Crystal & Symmetry & Method & Remark & Result \\
\hline
La$_{4}$Al$_{13}$ & C2/m, no. 12 & r2SCAN meta-GGA & - & atomic volume 22.3 Å3/atom \\
TbNiGe$_{2}$ & Cmcm, no. 63 & r2SCAN meta-GGA & metallic, and in good metals electrons carry most of the heat & κ$_{e}$ (Wiedemann–Franz, 300 K) 29 W/(m·K); Pugh's ratio B/G 2.36; longitudinal sound velocity v$_{L}$ 4.51 km/s; shear wave velocity 2.34 km/s; v$_{m}$ 2.62 km/s; T$_{Debye}$ 300 K; minimum lattice contribution to the thermal conductivity 0.76 W/(m·K) \\
CaCuRhF$_{6}$ & P4$_{2}$nm, no. 102 & r2SCAN meta-GGA & - & modulus of rigidity (G) 19.3 GPa; elastic modulus (E) 54.1 GPa; Poisson's ratio (μ) 0.40; density 4.41 g/cm³; bulk modulus 85.8 GPa; universal anisotropy index A^U 2.3 \\
Ba$_{4}$Co$_{2}$S$_{4}$I$_{5}$ & I4/m, no. 87 & r2SCAN meta-GGA & - & avg. spin mag. moment per Co (own + induced) 2.21 Bohr magnetons \\
Sc$_{2}$TiCo$_{2}$ & C2/c, no. 15 & r2SCAN meta-GGA & - & Sc 3d partial density of states at the Fermi level per eV per Sc atom 0.72; Ti 3d partial density of states at the Fermi level per eV per Ti atom 1.27; Co 3d partial density of states at the Fermi level per eV per Co atom 0.49 \\
VW & Imma & r2SCAN meta-GGA & - & second-order elastic constant C$_{44}$ 109 GPa; second-order elastic constant C$_{55}$ 54.0 GPa; second-order elastic constant C$_{66}$ 60.7 GPa \\
Ca$_{2}$Pd$_{2}$Ag$_{3}$ & C2/m, no. 12 & r2SCAN meta-GGA & - & CIELAB lightness L* 76; a* (CIELAB colour) 3; CIE 1976 b* coordinate 3; C* (CIELAB color) 4 \\
Co$_{6}$O$_{5}$F$_{7}$ & P1, no. 1 & r2SCAN+U & - & Co 3d electron count per atom (filled states) 6.9; barycentre of the filled part of the Co 3d band referenced to the valence band edge E$_{v}$ -3.85 eV; O 2p electron count per atom (filled states) 5.0; barycentre of the filled part of the O 2p band referenced to the valence band edge E$_{v}$ -2.91 eV; F 2p electron count per atom (filled states) 5.7; barycentre of the filled part of the F 2p band referenced to the valence band edge E$_{v}$ -4.66 eV \\
V$_{3}$MoRu$_{2}$ & Cmmm, no. 65 & r2SCAN meta-GGA & - & CIELAB lightness L* 83; a* (CIELAB colour) 0.00; CIE 1976 b* coordinate -1; C* (CIELAB color) 1 \\
Cl5 Ge1 Sr1 Tl1 & C2/c, no. 15 & r2SCAN+rVV10 & - & atomic volume 31.3 Å3/atom \\
Ni3Te2 & Ibam & r2SCAN meta-GGA & - & formation energy from the elements -0.10 eV per atom \\
Tb$_{6}$NiBr$_{10}$ & P$\bar{1}$, no. 2 & r2SCAN+rVV10 & - & bulk elastic modulus 24 GPa \\
SrAg3In3 & Pmmn & r2SCAN meta-GGA & - & atomic volume 23.8 Å3/atom \\
Li2PtF6 & P42/mnm & r2SCAN shifted to the HSE06 gap & - & photon energy hν at the 1 per micron onset of direct absorption 5.01 eV; calculated absorption onset energy minus bandgap 0.21 eV; photon energy hν at the 10 per micron onset of direct absorption 5.27 eV; coefficient of direct absorption for 589 nm light 0.00 per μm; ideal solar cell efficiency for a 0.5 μm thick absorber with direct absorption only 0.0 % \\
NbAl2 & Cmcm & r2SCAN meta-GGA & - & interband ε$_{2}$ averaged over 800–2500 nm 25 \\
K$_{5}$CuO$_{2}$S & P4/mmm, no. 123 & r2SCAN+rVV10 & - & d$_{NN}$(Cu–O) 1.78 Å; d$_{NN}$(K–O) 2.57 Å; d$_{NN}$(K–S) 3.38 Å \\
Ti$_{5}$Mn$_{4}$Pd & P4/mmm, no. 123 & r2SCAN meta-GGA & - & largest magnetic moment from the spin density integrated over an atomic sphere 2.17 Bohr magnetons \\
Cs$_{2}$TiTeSe$_{2}$ & Cmcm, no. 63 & r2SCAN+rVV10 & - & formation energy from the elements -1.43 eV per atom \\
Sc3RhGa12 & P4/mmm & r2SCAN meta-GGA & - & bare Drude plasma energy 4.50 eV; smallest eigenvalue of the unscreened plasma frequency tensor 3.30 eV; lowest plasmon energy 14.62 eV; −Re(ε)/Im(ε) at a wavelength of 633 nm 0.20; α$_{s}$ (opaque sample) 32 %; VLT (10 nm film) 13 % \\
Tl$_{2}$H$_{2}$Se & C2/m, no. 12 & r2SCAN+rVV10 shifted to the HSE06 gap & - & refractive index n for 589 nm light polarised almost normal to the a–b plane 2.66; refractive index for 589 nm light polarised parallel to the b-axis 3.05; index of refraction at 7° to the a-axis for a wavelength of 589 nm 3.08 \\
TiCoNi$_{2}$ & P4/mmm, no. 123 & r2SCAN meta-GGA & - & mean net atomic charge of Ti from Bader analysis 1.43 e; mean net atomic charge of Co from Bader analysis -0.40 e; mean net atomic charge of Ni from Bader analysis -0.51 e \\
K2TlCdCl5 & Immm & r2SCAN+rVV10 & - & hole effective mass along b 0.53 m0 \\
Bi$_{4}$InSe$_{7}$ & P$\bar{3}$m1, no. 164 & r2SCAN+rVV10 & - & 400–700 nm absorption cross section per volume of a sphere in water in the small-particle limit 6.3 μm²/μm³; 700–1350 nm absorption cross section per volume of a sphere in water in the small-particle limit 2.4 μm²/μm³ \\
Ce5YS6 & C2/m & HSE06 hybrid DFT & - & calculated bandgap 0.00 eV \\